Q: What does r2SCAN+D3(BJ) give for ordered ZrTaSe3.5Te0.5 (Pm, No. 6)?
A: The ⟨d_NN⟩ (Zr site, 6-fold coordination) is 2.711 Å.

Task: estimate the HSE result for F8Ga2Zr (C2/m, No. 12).
Answer: ⟨d_NN⟩ (Zr site, 6-fold coordination) 2.017 Å

Q: What does r2SCAN+D3(BJ) give for ordered ZrS1.5Se0.5 (Pm, No. 6)?
A: The ⟨d_NN⟩ (Zr site, 6-fold coordination) is 2.594 Å.

Q: What does r2SCAN+rVV10 give for ordered ZrS0.5Se1.5 (Pm, No. 6)?
A: The ⟨d_NN⟩ (Zr site, 6-fold coordination) is 2.662 Å.